First-principles data

Task: estimate the B3LYP-D4/C-PCM result for the second transition state in the aqueous cleavage of the Ge-O bond of Ge(OH)3-OSiH3 (a cluster model of SiGe's oxide) by F⁻ (4 further explicit waters, etchant at 1 mol/L, associative path; at this point: Ge-O breaks).
Answer: r(Ge–O_leaving) 2.724 Å and modulus of the imaginary frequency ωi 92 1/cm

Task: estimate the B3LYP-D4/C-PCM result for the first transition state in the aqueous cleavage of the Ge-O bond of Ge(OH)-OGeOH (a cluster model of GeO) by OH⁻ (3 further explicit waters, etchant at 1 mol/L, associative path; at this point: Ge-O forms and H transfer).
Answer: r(Ge–O_leaving) 1.806 Å, modulus of the imaginary frequency ωi 56 1/cm, bond-forming Ge–O distance 3.314 Å and angle between the incoming and leaving groups at the reaction center 84 degrees

Task: estimate the B3LYP-D4/C-PCM result for the fourth transition state in the aqueous cleavage of the Ge-O bond of Ge(OH)3-OSiH3 (a cluster model of SiGe's oxide) by water (2 further explicit waters, in pure water, associative path; at this point: Ge-O breaks).
Answer: r(Ge–O_leaving) 2.453 Å and modulus of the imaginary frequency ωi 63 1/cm

Task: estimate the B3LYP-D4/C-PCM result for the first transition state in the aqueous acid hydrolysis of the Ge-O bond of Ge(SiH3)3-OH (a cluster model of SiGe) with H3O⁺ (3 further explicit waters, etchant at 1 mol/L, associative path; at this point: Ge-O forms and H transfer).
Answer: r(Ge–O_leaving) 1.919 Å and modulus of the imaginary frequency ωi 338 1/cm